Computed values

HSEsol predicts that SrCaRu₂SiGe [P4mm] has a mean density of states in a window of roughly ±0.4 eV centred on E_F of 0.242 states/eV per atom and a formation energy referenced to the P4mm phases of SrCaRu₂Ge₂ and SrCaRu₂Si₂ of -5.818 meV atom⁻¹. r²SCAN+SOC predicts that HfMoSn2S8 [C2/m] has a mean density of states in a window of roughly ±0.4 eV centred on E_F of 0.433 states/eV per atom. r²SCAN predicts that CdHgZnTe₃ [Cm] (remark: without LO-TO splitting) has a top zone-centre optical mode of 172 cm^-1. LAK predicts that RbCl2F [P4/mmm] has a V/N of 26.4 Å³ per atom.